DFT results

amorphous In-Ga-Zn oxide (In:Ga:Zn = 4:2:3), O atom (bonded to 1 Ga and 2 Zn; 2.44 Å from the defect) at interstitial H (charge -1; as a hydroxyl; nearest metals Zn at 2.4 Å, Zn at 2.4 Å, Ga at 2.5 Å, Zn at 2.6 Å and Ga at 2.8 Å); DFT-r2SCAN (remark: not checked against measurements; a learned potential made the glass; it may ionize in a larger cell; metals trap two of the electrons, and in HSE06 such forms are almost never as stable as charge +1; without the cell's charged background, about 0.2 eV higher per unit of positive charge; with the core hole its sign may differ); initial-state O 1s binding-energy shift (relative to its element's mean in the defect-free film) -0.84 eV; initial-state O 1s binding-energy shift (relative to the same atom without the defect) -0.33 eV
amorphous Ga2O3 (a-Ga2O3), O atom (neighbours Ga at 1.79 Å (which has 4 O), Ga at 1.91 Å (5 O), Ga at 2.19 Å (4 O); 2.47 Å from the defect) at an O vacancy holding one H (charge -1; as H on metal; the missing O was bonded to 3 Ga; nearest metals Ga at 1.7 Å, Ga at 1.9 Å, Ga at 2.2 Å, Ga at 2.7 Å and Ga at 3.2 Å); DFT-r2SCAN (remark: not checked against measurements; a learned potential made the glass; metals trap two of the electrons, and in HSE06 such forms are almost never as stable as charge +1; without the cell's charged background, about 0.2 eV higher per unit of positive charge; with the core hole its sign may differ); initial-state O 1s binding-energy shift (relative to its element's mean in the defect-free film) -0.55 eV; initial-state O 1s binding-energy shift (relative to the same atom without the defect) -1.12 eV
amorphous gallium-zinc oxide (1:2 Ga:Zn), O atom (bonded to 2 Ga and 2 Zn; 2.93 Å from the defect) at an O vacancy holding one H (charge +1; as H on metal; the missing O was bonded to 2 Ga and 2 Zn; nearest metals Ga at 1.7 Å, Zn at 2.5 Å, Zn at 2.7 Å, Zn at 3.4 Å and Ga at 3.6 Å); DFT-r2SCAN (remark: not checked against measurements; a learned potential made the glass; includes a lasting rearrangement of the glass; without the cell's charged background, about 0.2 eV higher per unit of positive charge; with the core hole its sign may differ); initial-state O 1s binding-energy shift (relative to its element's mean in the defect-free film) 0.40 eV; initial-state O 1s binding-energy shift (relative to the same atom without the defect) -0.24 eV
reduced-density amorphous InGaZnO4 (ρ = 5.24 g cm⁻³), O atom (bonded to 1 In, 1 Ga and 1 Zn; 3.63 Å from the defect) at an O vacancy (charge +2; the missing O was bonded to 1 Ga and 3 Zn; nearest metals Zn at 1.8 Å, Ga at 2.0 Å, Zn at 2.8 Å, Zn at 2.8 Å and In at 3.5 Å); DFT-r2SCAN (remark: not checked against measurements; a learned potential made the glass; includes a lasting rearrangement of the glass; without the cell's charged background, about 0.2 eV higher per unit of positive charge; with the core hole its sign may differ); initial-state O 1s binding-energy shift (relative to its element's mean in the defect-free film) -0.35 eV; initial-state O 1s binding-energy shift (relative to the same atom without the defect) 0.02 eV
amorphous In-Ga oxide (In:Ga = 2:1), O atom (bonded to 2 In and 2 Ga; 2.44 Å from the defect) at interstitial H (charge +1; as a hydroxyl; nearest metals Ga at 2.4 Å, In at 2.4 Å, Ga at 2.6 Å, Ga at 2.6 Å and In at 2.8 Å); DFT-r2SCAN (remark: not checked against measurements; a learned potential made the glass; includes a lasting rearrangement of the glass; without the cell's charged background, about 0.2 eV higher per unit of positive charge; with the core hole its sign may differ); initial-state O 1s binding-energy shift (relative to its element's mean in the defect-free film) 0.24 eV; initial-state O 1s binding-energy shift (relative to the same atom without the defect) 0.18 eV
amorphous In-Ga-Zn-O (In:Ga:Zn = 1:4:1), O atom (bonded to 1 In and 2 Ga; 2.82 Å from the defect) at interstitial H (charge -1; as H on metal; nearest metals Ga at 1.6 Å, Zn at 2.5 Å, Ga at 2.7 Å, In at 2.9 Å and In at 3.3 Å); DFT-r2SCAN (remark: not checked against measurements; a learned potential made the glass; usually not the lowest form at this charge; without the cell's charged background, about 0.2 eV higher per unit of positive charge; with the core hole its sign may differ); initial-state O 1s binding-energy shift (relative to its element's mean in the defect-free film) -0.45 eV; initial-state O 1s binding-energy shift (relative to the same atom without the defect) -0.30 eV
amorphous In-Zn oxide (In:Zn = 2:1), O atom (bonded to 4 In; 3.09 Å from the defect) at interstitial H (charge +1; as a hydroxyl; nearest metals Zn at 2.4 Å, Zn at 2.5 Å, In at 2.6 Å, In at 2.7 Å and In at 2.9 Å); DFT-r2SCAN (remark: not checked against measurements; a learned potential made the glass; without the cell's charged background, about 0.2 eV higher per unit of positive charge; with the core hole its sign may differ); initial-state O 1s binding-energy shift (relative to its element's mean in the defect-free film) 0.45 eV; initial-state O 1s binding-energy shift (relative to the same atom without the defect) 0.08 eV
amorphous In-Ga-Zn-O (In:Ga:Zn = 3:1:1), O atom (bonded to 3 In and 1 Ga; 3.31 Å from the defect) at an O vacancy (charge +2; the missing O was bonded to 2 In, 1 Ga and 1 Zn; nearest metals Zn at 2.1 Å, In at 2.4 Å, Ga at 2.5 Å, In at 2.7 Å and Zn at 3.3 Å); DFT-r2SCAN (remark: not checked against measurements; a learned potential made the glass; includes a lasting rearrangement of the glass; without the cell's charged background, about 0.2 eV higher per unit of positive charge; with the core hole its sign may differ); initial-state O 1s binding-energy shift (relative to its element's mean in the defect-free film) -0.19 eV; initial-state O 1s binding-energy shift (relative to the same atom without the defect) -0.04 eV
amorphous Ga-Zn oxide (Ga:Zn = 2:1), O atom (bonded to 3 Ga and 1 Zn; to 2 Ga and 1 Zn without the defect; 3.02 Å from the defect) at an O vacancy holding one H (charge -1; as H on metal; the missing O was bonded to 3 Ga; nearest metals Ga at 1.4 Å, Ga at 1.6 Å, Ga at 2.2 Å, Ga at 3.4 Å and Zn at 3.4 Å); DFT-r2SCAN (remark: not checked against measurements; a learned potential made the glass; metals trap two of the electrons, and in HSE06 such forms are almost never as stable as charge +1; without the cell's charged background, about 0.2 eV higher per unit of positive charge; with the core hole its sign may differ); initial-state O 1s binding-energy shift (relative to its element's mean in the defect-free film) 1.16 eV; initial-state O 1s binding-energy shift (relative to the same atom without the defect) 0.28 eV
amorphous indium-gallium oxide (1:5 In:Ga), O atom (bonded to 3 Ga; 1.84 Å from the defect) at interstitial H (charge -1; as a hydroxyl; nearest metals Ga at 2.6 Å, Ga at 2.6 Å, In at 2.8 Å, Ga at 3.1 Å and Ga at 3.1 Å); DFT-r2SCAN (remark: not checked against measurements; a learned potential made the glass; metals trap two of the electrons, and in HSE06 such forms are almost never as stable as charge +1; without the cell's charged background, about 0.2 eV higher per unit of positive charge; with the core hole its sign may differ); initial-state O 1s binding-energy shift (relative to its element's mean in the defect-free film) 0.55 eV; initial-state O 1s binding-energy shift (relative to the same atom without the defect) 0.35 eV
amorphous In-Ga-Zn-O (In:Ga:Zn = 3:1:2), O atom (bonded to 2 In and 1 Ga; 3.06 Å from the defect) at an O vacancy holding two H (charge +2; as one H on metal and a hydroxyl; the missing O was bonded to 2 In and 1 Ga; nearest metals In at 2.1 Å, In at 2.4 Å, Ga at 2.4 Å, Ga at 3.2 Å and Zn at 3.5 Å); DFT-r2SCAN (remark: not checked against measurements; a learned potential made the glass; without the cell's charged background, about 0.2 eV higher per unit of positive charge; with the core hole its sign may differ); initial-state O 1s binding-energy shift (relative to its element's mean in the defect-free film) 0.42 eV; initial-state O 1s binding-energy shift (relative to the same atom without the defect) 0.34 eV
amorphous In-Ga-Zn oxide (In:Ga:Zn = 5:1:6), O atom (bonded to 1 In and 3 Zn; to 2 In and 2 Zn without the defect; 2.62 Å from the defect) at an O vacancy (charge +2; the missing O was bonded to 1 In and 3 Zn; nearest metals Zn at 1.8 Å, Zn at 2.4 Å, Zn at 2.5 Å, Zn at 2.9 Å and In at 3.2 Å); DFT-r2SCAN (remark: not checked against measurements; a learned potential made the glass; without the cell's charged background, about 0.2 eV higher per unit of positive charge; with the core hole its sign may differ); initial-state O 1s binding-energy shift (relative to its element's mean in the defect-free film) 0.39 eV; initial-state O 1s binding-energy shift (relative to the same atom without the defect) -0.05 eV
amorphous indium-gallium oxide (1:2 In:Ga), O atom (bonded to 3 Ga; 3.17 Å from the defect) at interstitial H (charge -1; as a hydroxyl; nearest metals In at 2.6 Å, In at 2.8 Å, Ga at 2.9 Å, Ga at 3.0 Å and Ga at 3.4 Å); DFT-r2SCAN (remark: not checked against measurements; a learned potential made the glass; metals trap two of the electrons, and in HSE06 such forms are almost never as stable as charge +1; without the cell's charged background, about 0.2 eV higher per unit of positive charge; with the core hole its sign may differ); initial-state O 1s binding-energy shift (relative to its element's mean in the defect-free film) -0.21 eV; initial-state O 1s binding-energy shift (relative to the same atom without the defect) -0.03 eV
amorphous indium-gallium oxide (1:1 In:Ga), O atom (neighbours Ga at 1.88 Å (which has 3 O), In at 2.12 Å (6 O), In at 2.17 Å (6 O); 3.1 Å from the defect) at an O vacancy (charge 0; the missing O was bonded to 1 In and 2 Ga; nearest metals Ga at 1.5 Å, Ga at 1.6 Å, In at 2.3 Å, In at 3.5 Å and Ga at 3.6 Å); DFT-r2SCAN (remark: not checked against measurements; a learned potential made the glass; includes a lasting rearrangement of the glass; with the core hole its sign may differ); initial-state O 1s binding-energy shift (relative to its element's mean in the defect-free film) -0.22 eV; initial-state O 1s binding-energy shift (relative to the same atom without the defect) -0.26 eV
amorphous Ga-Zn oxide (Ga:Zn = 1:1), O atom (bonded to 1 Ga and 2 Zn; 2.99 Å from the defect) (the lower in shift of 2 such) at an O vacancy holding one H (charge -1; as H on metal; the missing O was bonded to 2 Ga and 2 Zn; nearest metals Zn at 1.9 Å, Ga at 2.1 Å, Ga at 2.1 Å, Zn at 2.2 Å and Zn at 3.2 Å); DFT-r2SCAN (remark: not checked against measurements; a learned potential made the glass; metals trap two of the electrons, and in HSE06 such forms are almost never as stable as charge +1; without the cell's charged background, about 0.2 eV higher per unit of positive charge; with the core hole its sign may differ); initial-state O 1s binding-energy shift (relative to its element's mean in the defect-free film) -0.53 eV; initial-state O 1s binding-energy shift (relative to the same atom without the defect) -0.16 eV
amorphous indium-zinc oxide (1:3 In:Zn), O atom (bonded to 1 In and 3 Zn; 3.86 Å from the defect) at interstitial H (charge +1; as a hydroxyl; nearest metals Zn at 2.5 Å, Zn at 2.5 Å, Zn at 2.6 Å, Zn at 2.6 Å and Zn at 2.6 Å); DFT-r2SCAN (remark: not checked against measurements; a learned potential made the glass; includes a lasting rearrangement of the glass; without the cell's charged background, about 0.2 eV higher per unit of positive charge; with the core hole its sign may differ); initial-state O 1s binding-energy shift (relative to its element's mean in the defect-free film) 0.25 eV; initial-state O 1s binding-energy shift (relative to the same atom without the defect) 0.57 eV
amorphous In-Ga-Zn oxide (In:Ga:Zn = 5:1:3), O atom (bonded to 1 In, 1 Ga and 1 Zn; to 2 In, 1 Ga and 1 Zn without the defect; 3.28 Å from the defect) at interstitial H (charge +1; as a hydroxyl; nearest metals Zn at 2.6 Å, In at 2.8 Å, Zn at 2.8 Å, In at 2.9 Å and Ga at 3.0 Å); DFT-r2SCAN (remark: not checked against measurements; a learned potential made the glass; includes a lasting rearrangement of the glass; without the cell's charged background, about 0.2 eV higher per unit of positive charge; with the core hole its sign may differ); initial-state O 1s binding-energy shift (relative to its element's mean in the defect-free film) 0.16 eV; initial-state O 1s binding-energy shift (relative to the same atom without the defect) 0.14 eV
amorphous In2O3 (a-In2O3), O atom (neighbours In at 2.05 Å (which has 4 O), In at 2.14 Å (4 O), In at 2.24 Å (6 O), In at 2.51 Å (6 O); 1.92 Å from the defect) at an O vacancy holding one H (charge -1; as H on metal; the missing O was bonded to 3 In; nearest metals In at 1.8 Å, In at 1.9 Å, In at 2.2 Å, In at 3.5 Å and In at 3.5 Å); DFT-r2SCAN (remark: not checked against measurements; a learned potential made the glass; it may ionize in a larger cell; metals trap two of the electrons, and in HSE06 such forms are almost never as stable as charge +1; without the cell's charged background, about 0.2 eV higher per unit of positive charge; with the core hole its sign may differ); initial-state O 1s binding-energy shift (relative to its element's mean in the defect-free film) -0.03 eV; initial-state O 1s binding-energy shift (relative to the same atom without the defect) 0.47 eV
amorphous indium-zinc oxide (1:1 In:Zn), O atom (bonded to 2 In and 2 Zn; 2.98 Å from the defect) at an O vacancy (charge +2; the missing O was bonded to 2 In and 1 Zn; nearest metals In at 2.0 Å, In at 2.1 Å, Zn at 2.8 Å, Zn at 3.3 Å and Zn at 3.5 Å); DFT-r2SCAN (remark: not checked against measurements; a learned potential made the glass; without the cell's charged background, about 0.2 eV higher per unit of positive charge; with the core hole its sign may differ); initial-state O 1s binding-energy shift (relative to its element's mean in the defect-free film) -0.23 eV; initial-state O 1s binding-energy shift (relative to the same atom without the defect) 0.06 eV
amorphous indium-zinc oxide (5:1 In:Zn), O atom (bonded to 3 In and 1 Zn; 2.68 Å from the defect) at an O vacancy holding two H (charge 0; as two H on metals; the missing O was bonded to 4 In and 1 Zn; nearest metals Zn at 1.7 Å, In at 2.4 Å, In at 2.6 Å, In at 2.7 Å and In at 2.7 Å); DFT-r2SCAN (remark: not checked against measurements; a learned potential made the glass; with the core hole its sign may differ); initial-state O 1s binding-energy shift (relative to its element's mean in the defect-free film) 0.18 eV; initial-state O 1s binding-energy shift (relative to the same atom without the defect) 0.28 eV
amorphous In-Ga-Zn oxide (In:Ga:Zn = 1:3:6), O atom (bonded to 1 Ga and 2 Zn; 2.99 Å from the defect) at an O vacancy (charge +2; the missing O was bonded to 1 In and 2 Zn; nearest metals In at 2.3 Å, Zn at 2.6 Å, Zn at 2.9 Å, Zn at 2.9 Å and Zn at 3.1 Å); DFT-r2SCAN (remark: not checked against measurements; a learned potential made the glass; without the cell's charged background, about 0.2 eV higher per unit of positive charge; with the core hole its sign may differ); initial-state O 1s binding-energy shift (relative to its element's mean in the defect-free film) -0.27 eV; initial-state O 1s binding-energy shift (relative to the same atom without the defect) 0.09 eV
amorphous gallium-zinc oxide (1:5 Ga:Zn), O atom (bonded to 4 Zn; 3.54 Å from the defect) at interstitial H (charge -1; as H on metal; nearest metals Zn at 1.6 Å, Zn at 1.7 Å, Zn at 3.2 Å, Zn at 3.2 Å and Zn at 3.2 Å); DFT-r2SCAN (remark: not checked against measurements; a learned potential made the glass; usually not the lowest form at this charge; without the cell's charged background, about 0.2 eV higher per unit of positive charge; with the core hole its sign may differ); initial-state O 1s binding-energy shift (relative to its element's mean in the defect-free film) -0.19 eV; initial-state O 1s binding-energy shift (relative to the same atom without the defect) 0.01 eV
amorphous In-Ga oxide (In:Ga = 3:1), O atom (bonded to 2 In and 1 Ga; 2.92 Å from the defect) at an O vacancy holding one H (charge -1; as H on metal; the missing O was bonded to 3 In and 1 Ga; nearest metals Ga at 1.3 Å, In at 1.7 Å, In at 2.6 Å, In at 2.6 Å and In at 3.7 Å); DFT-r2SCAN (remark: not checked against measurements; a learned potential made the glass; metals trap two of the electrons, and in HSE06 such forms are almost never as stable as charge +1; without the cell's charged background, about 0.2 eV higher per unit of positive charge; with the core hole its sign may differ); initial-state O 1s binding-energy shift (relative to its element's mean in the defect-free film) 0.28 eV; initial-state O 1s binding-energy shift (relative to the same atom without the defect) -0.04 eV
amorphous Ga-Zn oxide (Ga:Zn = 5:1), O atom (bonded to 3 Ga; 2.76 Å from the defect) at an O vacancy (charge 0; the missing O was bonded to 3 Ga; nearest metals Ga at 1.5 Å, Ga at 1.6 Å, Ga at 2.2 Å, Ga at 3.4 Å and Ga at 3.7 Å); DFT-r2SCAN (remark: not checked against measurements; a learned potential made the glass; with the core hole its sign may differ); initial-state O 1s binding-energy shift (relative to its element's mean in the defect-free film) 0.73 eV; initial-state O 1s binding-energy shift (relative to the same atom without the defect) 0.30 eV
amorphous In-Ga-Zn-O (In:Ga:Zn = 1:3:2), O atom (bonded to 2 Ga and 1 Zn; 2.83 Å from the defect) at an O vacancy (charge +2; the missing O was bonded to 3 Ga; nearest metals Ga at 1.7 Å, Ga at 1.9 Å, Zn at 3.1 Å, Zn at 3.3 Å and Ga at 3.4 Å); DFT-r2SCAN (remark: not checked against measurements; a learned potential made the glass; includes a lasting rearrangement of the glass; without the cell's charged background, about 0.2 eV higher per unit of positive charge; with the core hole its sign may differ); initial-state O 1s binding-energy shift (relative to its element's mean in the defect-free film) -0.53 eV; initial-state O 1s binding-energy shift (relative to the same atom without the defect) -0.48 eV
amorphous In-Ga-Zn oxide (In:Ga:Zn = 2:1:1), O atom (bonded to 2 In and 2 Zn; 2.74 Å from the defect) at an O vacancy (charge +2; the missing O was bonded to 2 In and 1 Zn; nearest metals In at 2.2 Å, Zn at 2.4 Å, In at 2.4 Å, In at 3.1 Å and Zn at 3.2 Å); DFT-r2SCAN (remark: not checked against measurements; a learned potential made the glass; without the cell's charged background, about 0.2 eV higher per unit of positive charge; with the core hole its sign may differ); initial-state O 1s binding-energy shift (relative to its element's mean in the defect-free film) 0.40 eV; initial-state O 1s binding-energy shift (relative to the same atom without the defect) -0.08 eV
amorphous In-Ga-Zn oxide (In:Ga:Zn = 1:1:4), O atom (bonded to 1 Ga and 3 Zn; 3.60 Å from the defect) at interstitial H (charge -1; as a hydroxyl; nearest metals Zn at 2.4 Å, Zn at 2.5 Å, Ga at 2.5 Å, Ga at 2.8 Å and In at 3.2 Å); DFT-r2SCAN (remark: not checked against measurements; a learned potential made the glass; it may ionize in a larger cell; metals trap two of the electrons, and in HSE06 such forms are almost never as stable as charge +1; includes a lasting rearrangement of the glass; without the cell's charged background, about 0.2 eV higher per unit of positive charge; with the core hole its sign may differ); initial-state O 1s binding-energy shift (relative to its element's mean in the defect-free film) 0.16 eV; initial-state O 1s binding-energy shift (relative to the same atom without the defect) -0.11 eV
amorphous indium-zinc oxide (1:5 In:Zn), O atom (bonded to 2 In and 2 Zn; 3.06 Å from the defect) at an O vacancy holding two H (charge +2; as one H on metal and a hydroxyl; the missing O was bonded to 3 In; nearest metals In at 2.1 Å, In at 2.2 Å, In at 2.9 Å, Zn at 3.5 Å and In at 3.6 Å); DFT-r2SCAN (remark: not checked against measurements; a learned potential made the glass; without the cell's charged background, about 0.2 eV higher per unit of positive charge; with the core hole its sign may differ); initial-state O 1s binding-energy shift (relative to its element's mean in the defect-free film) 0.18 eV; initial-state O 1s binding-energy shift (relative to the same atom without the defect) 0.15 eV
amorphous In-Ga-Zn-O (In:Ga:Zn = 1:2:1), O atom (bonded to 1 In, 1 Ga and 2 Zn; 3.89 Å from the defect) at an O vacancy (charge +2; the missing O was bonded to 1 In, 1 Ga and 1 Zn; nearest metals Zn at 2.1 Å, Ga at 2.7 Å, In at 2.9 Å, Zn at 3.4 Å and Ga at 3.5 Å); DFT-r2SCAN (remark: not checked against measurements; a learned potential made the glass; includes a lasting rearrangement of the glass; without the cell's charged background, about 0.2 eV higher per unit of positive charge; with the core hole its sign may differ); initial-state O 1s binding-energy shift (relative to its element's mean in the defect-free film) 0.04 eV; initial-state O 1s binding-energy shift (relative to the same atom without the defect) -0.17 eV
amorphous In-Ga-Zn-O (In:Ga:Zn = 2:3:1), O atom (bonded to 3 Ga; 3.74 Å from the defect) at an O vacancy holding two H (charge 0; as two H on metals; the missing O was bonded to 2 In, 1 Ga and 1 Zn; nearest metals In at 1.8 Å, Ga at 2.1 Å, Zn at 2.4 Å, In at 2.4 Å and In at 3.4 Å); DFT-r2SCAN (remark: not checked against measurements; a learned potential made the glass; with the core hole its sign may differ); initial-state O 1s binding-energy shift (relative to its element's mean in the defect-free film) 0.81 eV; initial-state O 1s binding-energy shift (relative to the same atom without the defect) 0.01 eV
amorphous In-Ga-Zn-O (In:Ga:Zn = 4:1:1), O atom (bonded to 3 In and 1 Ga; 3.32 Å from the defect) at interstitial H (charge -1; as H on metal; nearest metals In at 1.9 Å, Zn at 2.0 Å, In at 2.0 Å, Ga at 3.2 Å and In at 3.5 Å); DFT-r2SCAN (remark: not checked against measurements; a learned potential made the glass; usually not the lowest form at this charge; without the cell's charged background, about 0.2 eV higher per unit of positive charge; with the core hole its sign may differ); initial-state O 1s binding-energy shift (relative to its element's mean in the defect-free film) -0.29 eV; initial-state O 1s binding-energy shift (relative to the same atom without the defect) 0.01 eV
amorphous In-Ga-Zn-O (In:Ga:Zn = 3:2:1), O atom (bonded to 1 In, 2 Ga and 1 Zn; 3.74 Å from the defect) at an O vacancy holding two H (charge +2; as one H on metal and a hydroxyl; the missing O was bonded to 2 In and 1 Zn; nearest metals In at 1.9 Å, Zn at 2.3 Å, In at 2.6 Å, Ga at 2.9 Å and Ga at 3.3 Å); DFT-r2SCAN (remark: not checked against measurements; a learned potential made the glass; without the cell's charged background, about 0.2 eV higher per unit of positive charge; with the core hole its sign may differ); initial-state O 1s binding-energy shift (relative to its element's mean in the defect-free film) 0.64 eV; initial-state O 1s binding-energy shift (relative to the same atom without the defect) 0.11 eV